Simulation summary

Within DFT-r2SCAN, cubic perovskite KNiF3 (ε_biax = +1.5% in the (001) plane) (remark: not the ground state) is found to have a lowest optical phonon frequency at Γ (imaginary shown as negative) of 121.2 cm-1.
Mo3ReS8 (space group P-6m2) (at 6 GPa) was studied in DFT-PBE, where its mean density of states in a window of roughly ±0.4 eV centred on EF equals 0.240 states/eV per atom.